Computed values

We ran SCAN on Zn₂Ag₄Si₂Se₃S₅ (space group P1, triclinic) (remark: doubtful: it includes the strain energy of another functional's geometry) and found that its energy of mixing from Ag2ZnSiS4 and Ag2ZnSiSe4 in the Pmn21 structure is 0.130 meV/atom.